CrFe2Cl8 (Cm, monoclinic) by r2SCAN+U+rVV10 => EFG Vzz (Cr) 0.59 ×10²¹ V/m², asymmetry parameter of the electric field gradient at Cr 0.30, Cr quadrupolar coupling constant CQ (absolute value) 2.15 MHz, highest pure quadrupole resonance frequency of chromium 1.09 MHz
FeSrF4 (I4/mcm, tetragonal) by r2SCAN+U => EFG Vzz (Sr) 2.97 ×10²¹ V/m², asymmetry parameter of the electric field gradient at Sr 0.00, Sr quadrupolar coupling constant CQ (absolute value) 21.9 MHz, highest pure quadrupole resonance frequency of strontium 3.65 MHz, EFG Vzz (Fe) -5.37 ×10²¹ V/m², asymmetry parameter of the electric field gradient at Fe 0.64
Hf2TiRh (P4/mmm) by r²SCAN => EFG Vzz (Hf) -9.80 ×10²¹ V/m², asymmetry parameter of the electric field gradient at Hf 0.99, Hf quadrupolar coupling constant CQ (absolute value) 798 MHz, highest pure quadrupole resonance frequency of hafnium 153 MHz, EFG Vzz (Ti) -3.41 ×10²¹ V/m², asymmetry parameter of the electric field gradient at Ti 0.00
K2ZnSe2O6 (R-3m, rhombohedral) by r²SCAN => EFG Vzz (K) -1.29 ×10²¹ V/m², asymmetry parameter of the electric field gradient at K 0.00, K quadrupolar coupling constant CQ (absolute value) 1.88 MHz, highest pure quadrupole resonance frequency of potassium 0.941 MHz, EFG Vzz (Zn) -0.55 ×10²¹ V/m², asymmetry parameter of the electric field gradient at Zn 0.00
ordered Ba0.75Sr0.25 (P-6m2, hexagonal) by r²SCAN => EFG Vzz (Sr) 0.45 ×10²¹ V/m², asymmetry parameter of the electric field gradient at Sr 0.00, Sr quadrupolar coupling constant CQ (absolute value) 3.34 MHz, highest pure quadrupole resonance frequency of strontium 0.557 MHz
BiAgMg2 (P4/mmm, tetragonal) by r²SCAN => EFG Vzz (Bi) -15.7 ×10²¹ V/m², asymmetry parameter of the electric field gradient at Bi 0.00, Bi quadrupolar coupling constant CQ (absolute value) 160 MHz, highest pure quadrupole resonance frequency of bismuth 26.7 MHz
Li2CsSb (Pmmn, orthorhombic) by r2SCAN+rVV10 => EFG Vzz (Cs) -6.36 ×10²¹ V/m², asymmetry parameter of the electric field gradient at Cs 0.29, Cs quadrupolar coupling constant CQ (absolute value) 0.527 MHz, highest pure quadrupole resonance frequency of cesium 0.112 MHz, EFG Vzz (Li) 0.27 ×10²¹ V/m², asymmetry parameter of the electric field gradient at Li 0.01
MgBaSi (P4/nmm, tetragonal) by r²SCAN => EFG Vzz (Ba) 4.75 ×10²¹ V/m², asymmetry parameter of the electric field gradient at Ba 0.00, Ba quadrupolar coupling constant CQ (absolute value) 27.1 MHz, highest pure quadrupole resonance frequency of barium 13.6 MHz, EFG Vzz (Mg) 0.00 ×10²¹ V/m², EFG Vzz (Si) 0.83 ×10²¹ V/m²